crystal & symmetry & system & theory & remark & result \\
\hline
amorphous In-Ga mixed oxide with a molar In-to-Ga ratio of 1:5 & - & O atom (neighbours Ga at 1.88 Å (which has 5 O), Ga at 1.92 Å (5 O), Ga at 1.92 Å (5 O)), defect-free quenched configuration #7 & LAK ΔSCF on r2SCAN geometries & not checked against measurements; a learned potential made the glass & O 1s core-level binding energy shift relative to the O average in the defect-free film -0.36 eV \\
α-cristobalite SiO2(101) with 4.9 single silanols per nm² & - & surface O atom (bonded to Si, and to Sb of the adsorbate; 0.4 Å below the adsorbate-free surface's top heavy atom) beside the adsorbed product of the step O-SbI2* + H2O → O-SbI(OH)* + HI (earlier: SbI3 binds at O-H and loses I as HI), coverage 0.61 per nm² & r2SCAN on r2SCAN+rVV10 geometries & the product may have lower forms; less sure, as electrons probably drifted into a level that the hole pulls down & final-state partial charge on O from Bader analysis, including the charge of the core hole -0.86 e \\
V_O–Cl pair near the orthorhombic HfO$_{2}$(100)/amorphous SiO$_{2}$ heterointerface & - & within orthorhombic-phase HfO$_{2}$ at a distance of 0.7 Å from interface 1 & HSE06 & one site in one model & total spin magnetisation in charge state -1 0.00 Bohr magnetons; minimum bond length at the Cl atom (Cl–Hf bond), charge state -1 2.396 Å; IAO charge on the chlorine atom (q = -1) -0.15 e \\
SiO$_{2}$/Si$_{0.75}$Ge$_{0.25}$(110) interface with the Si$_{0.75}$Ge$_{0.25}$ strained to Si & - & Si dangling bond (backed by three Si, a centre of the Pb family) near the interface, 0.9 Å into the Si0.75Ge0.25 from interface 1, total charge 0, reaction: Si-H + H′2 → Si-H′ + HH′ & RPBE & one path at one site in one model; the same calculation in HSE06 missed its lab check & E$_{IS}$ − [E(neutral passivated site) + E(H$_{2}$, gas)] 0.30 eV; relative energy of the transition structure (zero: neutral passivated defect alone + gaseous H$_{2}$) 2.83 eV; E$_{FS}$ relative to isolated neutral passivated site + H$_{2}$(g) 0.34 eV \\
F-covered GaAs(110) at a coverage of 1.5 F atoms/nm², starting from the clean surface & - & removal of one surface atom as GaF(g), 1.35 nm² surface cell & rev-vdW-DF2//r2SCAN+rVV10 & not checked against measurements; a rebuilt layer, which a real surface needn't reach; an upper bound & E$_{removal}$ (easiest site found, any ligands from the surface) 1.87 eV \\
Pt(OH)$_{4}$(H$_{2}$O)$_{2}$(aq) + H⁺ + HSO$_{4}$⁻ = Pt(SO$_{4}$)(OH)$_{2}$(H$_{2}$O)$_{3}$(aq) + H$_{2}$O & - & ligand, in any protonation state: sulfate & LC-ωPBE-D3(BJ)/SMD//B3LYP-D4 with no outer waters and a literature proton hydration energy & not checked against measurements, and ωB97M-V/SMD's mean absolute error on binding constants is 9.3 log units & log10 equilibrium constant (25 °C) 7.3 \\
HfO2 & Pca21 & La on Hf's site next to interstitial H, charge 0, C1 symmetry, local vibrational mode: the 2nd highest of 2, a bend or wag of H across its bond to O & RPBE at r2SCAN's lattice & - & harmonic frequency ω 924 cm-1 \\
unmodified iridium (111) & - & ordered monolayer of the carboxylic acid C9H18O2 (R-COOH → RCOO* + ½ H2, R = octyl), 2-molecule cell, 4.49 molecules/nm² & optB88-vdW on rev-vdW-DF2 geometries & not checked against measurements; noisy by about 0.05 eV & bare-substrate work function 5.77 eV \\